DFT results

Ti₄RuCo₄Ni (#123), (001) biaxial strain, ε_∥ = +1.5%, ε_⊥ = 0 | PET-OMat-S (machine-learned potential) | elastic strain energy: 7.295 meV atom⁻¹ | average in-plane stress (tensile positive): 5.813 GPa
KLiZnO₂ (#12), under uniaxial strain of +1.2% in the [001] direction | PBEsol | elastic strain energy: 0.350 meV atom⁻¹ | uniaxial stress (+ tensile, − compressive): 1.245 GPa
Ir₂Rh₃Ag (#156), under uniaxial strain of -1.5% in the [0001] direction | PET-MAD-S 1.6 (machine-learned potential) | elastic strain energy: 3.834 meV atom⁻¹ | uniaxial stress (+ tensile, − compressive): -5.638 GPa
Ta₄Au (#69), -0.8% equibiaxial strain in (001) | EAM (force field) (remark: doubtful: it relaxed to a cell whose proportions differ from the given one's by over 8%) | elastic strain energy: 1.949 meV atom⁻¹ | average in-plane stress (tensile positive): -2.175 GPa
Pb₇S₃SeTe₃ (#160), -3% equibiaxial strain in (10-10) | r²SCAN | elastic strain energy: 14.47 meV atom⁻¹ | average in-plane stress (tensile positive): -2.575 GPa
ordered Hf₀.₅Ti₀.₅GeO₄ (#44), +1.5% equibiaxial strain in (001) | PET-OMat-S (machine-learned potential) | elastic strain energy: 4.554 meV atom⁻¹ | average in-plane stress (tensile positive): 4.393 GPa
Mg₄Sc₅Ni (#123), under uniaxial strain of +1% in the [001] direction | MACE-MPA-0 (machine-learned potential) | elastic strain energy: 0.148 meV atom⁻¹ | uniaxial stress (+ tensile, − compressive): 0.219 GPa
TaV2Ge2 (P4/mbm), +1% uniaxial strain along [100] | MACE-MPA-0 (machine-learned potential) | elastic strain energy: 1.098 meV atom⁻¹ | uniaxial stress (+ tensile, − compressive): 2.344 GPa
OsRuRh8 (P2/m), -3% biaxial strain in the (100) plane | PBEsol | elastic strain energy: 56.75 meV atom⁻¹ | average in-plane stress (tensile positive): -23.99 GPa
CdHg2ZnTe4 (I-4), +1.6% biaxial strain in the (001) plane | SOGGA | elastic strain energy: 2.146 meV atom⁻¹ | average in-plane stress (tensile positive): 0.678 GPa
Sn4S3Te (Amm2), +1.6% biaxial strain in the (100) plane, other dimensions held | PBEsol | elastic strain energy: 3.877 meV atom⁻¹ | average in-plane stress (tensile positive): 1.600 GPa
NpNi2Ge2 (P4/mmm), +0.5% uniaxial strain along [001] | PBEsol (remark: doubtful: the reference from which the result counts may be unsound) | elastic strain energy: -2.117 meV atom⁻¹
ordered Ga₀.₈₇₅Al₀.₁₂₅Se₀.₆₂₅S₀.₃₇₅ (#156), +0.75% equibiaxial strain in (0001) | r2SCAN+D3(BJ) | elastic strain energy: 0.948 meV atom⁻¹ | average in-plane stress (tensile positive): 1.020 GPa
magnesium telluride (#216), +1% equibiaxial strain in (110) | PBEsol | elastic strain energy: 1.147 meV atom⁻¹ | average in-plane stress (tensile positive): 0.566 GPa
Fe₃Pt₂Pd₃ (#115), (001) biaxial strain, ε_∥ = +4.5%, ε_⊥ = 0 | EAM (force field) | elastic strain energy: 67.30 meV atom⁻¹ | average in-plane stress (tensile positive): 15.94 GPa
C10H14O4Pt (P-1), -2.4% biaxial strain in the (001) plane | rVV10 | elastic strain energy: 1.134 meV atom⁻¹ | average in-plane stress (tensile positive): -0.889 GPa
In₄PbGe₃Te₄ (#6), +0.75% equibiaxial strain in (001) | rVV10 | elastic strain energy: 0.829 meV atom⁻¹ | average in-plane stress (tensile positive): 0.502 GPa
Cu2ZnSnS4 (I-4), +2.4% biaxial strain in the (110) plane, other dimensions held | BEEF-vdW | elastic strain energy: 10.11 meV atom⁻¹ | average in-plane stress (tensile positive): 3.181 GPa
Ag₉InSn₂ (#187), +3% equibiaxial strain in (0001) | PBEsol (remark: doubtful) | elastic strain energy: 14.21 meV atom⁻¹
15R-SiC (R3m), +1.6% uniaxial strain along [1-100], other dimensions held | MEAM (force field) | elastic strain energy: 3.572 meV atom⁻¹ | uniaxial stress (+ tensile, − compressive): 6.859 GPa
SrCu₄Sn₂ (#140), -1.2% equibiaxial strain in (001) | PET-MAD-S 1.6 (machine-learned potential) | elastic strain energy: 2.694 meV atom⁻¹ | average in-plane stress (tensile positive): -1.980 GPa
ordered In₀.₂Ga₀.₂Al₀.₆P (#160), +2.4% equibiaxial strain in (0001) | PET-MAD-S 1.6 (machine-learned potential) | elastic strain energy: 12.58 meV atom⁻¹ | average in-plane stress (tensile positive): 3.778 GPa
TaMnCoAl (#216), (110) biaxial strain, ε_∥ = +2.4%, ε_⊥ = 0 | PBEsol | elastic strain energy: 22.93 meV atom⁻¹ | average in-plane stress (tensile positive): 11.48 GPa
Sc₂PdSb₃ (#115), +1.5% equibiaxial strain in (001) | PBEsol (remark: doubtful) | elastic strain energy: 4.244 meV atom⁻¹
AlB₅N₆ (#156), -2.4% equibiaxial strain in (10-10) | PET-MAD-S 1.6 (machine-learned potential) | elastic strain energy: 21.87 meV atom⁻¹ | average in-plane stress (tensile positive): -23.07 GPa
Al5P4Sb (R3m), +1.5% uniaxial strain along [0001], other dimensions held | r²SCAN | elastic strain energy: 2.550 meV atom⁻¹ | uniaxial stress (+ tensile, − compressive): 2.426 GPa
Cs2ScI5 (P4/mmm), -0.75% uniaxial strain along [001] | LAK | elastic strain energy: 0.323 meV atom⁻¹ | uniaxial stress (+ tensile, − compressive): -0.236 GPa
C₂Cl₂FNS (#19), +3.6% equibiaxial strain in (001) | PET-MAD-S 1.6+D3(BJ) (machine-learned potential) | elastic strain energy: 1.932 meV atom⁻¹ | average in-plane stress (tensile positive): 0.382 GPa
ordered Hf₀.₅Ti₀.₅VN₂ (#25), under uniaxial strain of +0.8% in the [001] direction | GFN1-xTB (tight binding) | elastic strain energy: 0.624 meV atom⁻¹ | uniaxial stress (+ tensile, − compressive): 1.787 GPa
AsP₃ (#160), -2.25% equibiaxial strain in (0001) | r2SCAN+D3(BJ) (remark: doubtful) | elastic strain energy: -8.289 meV atom⁻¹
Co₇Ag (#187), under uniaxial strain of +2.4% in the [11-20] direction | MACE-MPA-0 (machine-learned potential) | elastic strain energy: 3.778 meV atom⁻¹ | uniaxial stress (+ tensile, − compressive): 4.029 GPa
Sn₈GePb₇ (#81), (110) biaxial strain, ε_∥ = -2.4%, ε_⊥ = 0 | r²SCAN (remark: doubtful) | elastic strain energy: 12.31 meV atom⁻¹